Calculations on an atomic H adsorbate on the (100)-oriented surface of copper (space group Fm-3m, No. 225) (H bound to 2 terrace Cu midway between steps, H–H spacing 7.6 Å parallel to the steps, which run along [011] between 11.4 Å terraces on non-reconstructed vicinal (9 -1 1)) with DFT (PBEsol) (remark: not checked against measurements; on a coarse k-mesh; may be a saddle) yield an energy above its best site in the terrace's middle of 0.17 eV.

With DFT (PBEsol), we obtain for adsorbed atomic O on the (0001) surface of Ru (space group P63/mmc) (unreconstructed, with the B step (close-packed, with a triangular microfacet), on the vicinal (01-19) surface with terraces 10.5 Å wide on average, between A and B steps in turn, one O per 8.1 Å of step, with O in the terrace's middle, in an fcc hollow, bonded to 3 Ru of the terrace) (remark: not checked against measurements; on a coarse k-mesh; may be a saddle) an energy above its best site in the terrace's middle of 0.45 eV.